Calculated properties

gaseous [Cu(OEt)]2 by PBE0-D3(BJ) -> shortest Cu-O bond length (center to ligand) 1.803 Å, r_max(Cu–O), central atom to ligand 1.903 Å, q_IAO of the central Cu 0.69 e, atoms-in-molecules (AIM) charge of the central Cu atom 0.60 e, M–M distance, where M is the central atom 2.324 Å
gaseous Cu(tfac)2, tfac: trifluoroacetylacetonato by PBE0-D3(BJ) -> shortest Cu-O bond length (center to ligand) 1.909 Å, r_max(Cu–O), central atom to ligand 1.912 Å, q_IAO of the central Cu 1.29 e, atoms-in-molecules (AIM) charge of the central Cu atom 1.27 e
gaseous [Cu(OtBu)]2 by PBE0-D3(BJ) -> shortest Cu-O bond length (center to ligand) 1.805 Å, r_max(Cu–O), central atom to ligand 1.902 Å, q_IAO of the central Cu 0.59 e, atoms-in-molecules (AIM) charge of the central Cu atom 0.59 e, M–M distance, where M is the central atom 2.324 Å